DFT results

According to r2SCAN+rVV10, Sr2PdO3(001) grown on Ag3PSe4(010) has a work of separation W_sep of 0.393 J m-2, a shortest film–substrate distance of 3.34 Å and an interfacial dipole of -1.54 eV. At the r2SCAN+rVV10 with HSE06 band edges level, the hexagonal C(0001)/Ge(100) contact (remark: this method failed a lab check: a barrier's change between two metals on one substrate) shows an n-type barrier height of 0.781 eV and a p-type barrier height of -0.110 eV. At the r2SCAN+rVV10 level, KF(100) grown on CdP2(100), fit 2 shows a work of separation W_sep of 0.287 J m-2, a shortest film–substrate distance of 2.35 Å and an interfacial dipole of -1.83 eV. At the r2SCAN+rVV10 level, Nb(110) grown on Ba2MgWO6(110) shows a shortest film–substrate distance of 2.23 Å and an interfacial dipole of 1.74 eV. According to r2SCAN+rVV10, Nb2C(100) grown on Se(10-10) (remark: this method failed a lab check: work of separation) has a work of separation W_sep of 3.86 J m-2. At the r2SCAN+rVV10 level, Ca(111) grown on LaSn3(111) shows a work of separation W_sep of 1.46 J m-2, a shortest film–substrate distance of 3.17 Å and a contact potential across the interface of -0.565 eV. According to r2SCAN+rVV10, hexagonal NbN(10-10) grown on In4Se3(010) (remark: this method failed a lab check: work of separation) has a work of separation W_sep of 0.308 J m-2. At the r2SCAN+rVV10 with HSE06 band edges level, tetragonal PbTiO3(100)/Na2S(111) shows a valence-band offset (PbTiO3 minus Na2S) of -0.381 eV and a conduction-band offset (PbTiO3 minus Na2S) of -1.11 eV. According to r2SCAN+rVV10, GaSe(0001) (P6_3/mmc) grown on TeO2(101), fit 2 has a work of separation W_sep of 0.233 J m-2, a shortest film–substrate distance of 3.30 Å and an interfacial dipole of -0.0379 eV. According to r2SCAN+rVV10 with HSE06 band edges, BaSrTi2O6(100) [perovskite (110)]/SrF2(110) has a valence-band offset (BaSrTi2O6 minus SrF2) of 3.07 eV and a conduction-band offset (BaSrTi2O6 minus SrF2) of -2.70 eV. At the r2SCAN+rVV10 level, MoN(11-20) grown on K2Te(111) (remark: this method failed a lab check: work of separation) shows a work of separation W_sep of 0.953 J m-2. According to r2SCAN+rVV10 with HSE06 band edges, F-43m BN(110) on Cmcm MgTi2O5(001) has a valence-band offset (BN minus MgTi2O5) of 2.11 eV and a conduction-band offset (BN minus MgTi2O5) of 3.45 eV. At the r2SCAN+rVV10 with HSE06 band edges level, RbLaO2(0001)/CaF2(111) shows a valence-band offset (RbLaO2 minus CaF2) of 7.05 eV and a conduction-band offset (RbLaO2 minus CaF2) of 2.30 eV. At the r2SCAN+rVV10 level, rhombohedral LaAlO3(01-12) grown on AlP(100), fit 2 shows a shortest film–substrate distance of 1.73 Å. According to r2SCAN+rVV10 with HSE06 band edges, the Au(111)/BiO2(111) contact, fit 2 (remark: this method failed a lab check: a barrier's change between two metals on one substrate) has an n-type barrier height of 0.232 eV and a p-type barrier height of 2.08 eV. According to r2SCAN+rVV10 with HSE06 band edges, CuInTe2(110)/In5Cl9(01-12) has a valence-band offset (CuInTe2 minus In5Cl9) of 2.72 eV and a conduction-band offset (CuInTe2 minus In5Cl9) of -0.128 eV. At the r²SCAN level, the (110) facet of iron diboride (FeB2) [Pnma, #62] (NM calculation) shows a γ_surf of 2.97 J m-2. At the r2SCAN+rVV10 level, Cu(100) grown on ZnSiN2(100), fit 2 (remark: this method failed a lab check: work of separation) shows a work of separation W_sep of 2.19 J m-2. At the r2SCAN+rVV10 level, NaPd4Cd8 [I4/mmm, #139] shows an interfacial adhesion work W_adh with Mg(0001) at the r²SCAN+rVV10 level of 1.91 J m-2 and a r2SCAN+rVV10 wetting ratio with Mg(0001) of 1.35. According to HSE06 with spin–orbit coupling, the AlAs/AlP0.375As0.625 heterojunction, pseudomorphic on GaAs(001) has a conduction-band offset (AlP0.375As0.625 minus AlAs) of -0.166 eV, a valence-band offset (AlAs minus AlP0.375As0.625) of 0.129 eV, a calculated bandgap of AlAs of 1.97 eV and a calculated bandgap of AlP0.375As0.625 of 1.93 eV. According to r2SCAN+rVV10, SrSe(100) grown on ZnTe(110) has a work of separation W_sep of 0.256 J m-2, a shortest film–substrate distance of 2.55 Å and an interfacial dipole of -0.978 eV. At the r2SCAN+rVV10 level, I-42m Cu2ZnSiTe4(001) on Pm-3m BaSnO3(100) shows a work of separation W_sep of 0.908 J m-2, a shortest film–substrate distance of 1.94 Å and an interfacial dipole of -0.476 eV. According to r2SCAN+rVV10, Pnma Sb2S3(100) on P21/c Sr2B2O5(001) has a work of separation W_sep of 0.408 J m-2, a shortest film–substrate distance of 2.22 Å and an interfacial dipole of 1.03 eV. According to r2SCAN+rVV10, Al(100) grown on Ba2SnO4(001) has a shortest film–substrate distance of 1.80 Å and an interfacial dipole of 2.93 eV. According to r2SCAN+rVV10 with HSE06 band edges, LaOS(201)/InP(100) has a valence-band offset (LaOS minus InP) of -0.348 eV and a conduction-band offset (LaOS minus InP) of 0.783 eV. According to r2SCAN+rVV10 with HSE06 band edges, I41/amd YVO4(100) on R-3m KSmS2(0001) (remark: 4f levels left out) has a valence-band offset (YVO4 minus KSmS2) of -3.88 eV and a conduction-band offset (YVO4 minus KSmS2) of -2.52 eV. According to r2SCAN+rVV10 with HSE06 band edges, rhombohedral MoS2(0001)/GaAs(111)B, fit 2 has a valence-band offset (MoS2 minus GaAs) of -0.821 eV and a conduction-band offset (MoS2 minus GaAs) of -0.716 eV. According to r2SCAN+rVV10, Cs2PtCl6(111) grown on RbDyO2(0001) has a work of separation W_sep of 0.460 J m-2, a shortest film–substrate distance of 3.31 Å and an interfacial dipole of 3.10 eV. According to r2SCAN+rVV10, SrN2O6(110) grown on cubic ZnS(110), fit 2 has a work of separation W_sep of 0.378 J m-2, a shortest film–substrate distance of 2.16 Å and an interfacial dipole of -0.536 eV. At the r2SCAN+rVV10 level, HfW2(110) grown on LaGaO3(001) shows a shortest film–substrate distance of 2.06 Å and an interfacial dipole of 0.306 eV. According to r2SCAN+rVV10, MoSi2(110) grown on SrZnF4(001), fit 2 has a shortest film–substrate distance of 1.89 Å and an interfacial dipole of 0.421 eV. At the r2SCAN+rVV10 level, NbP(101) grown on Ba3As2O8(0001) (remark: this method failed a lab check: work of separation) shows a work of separation W_sep of 0.334 J m-2.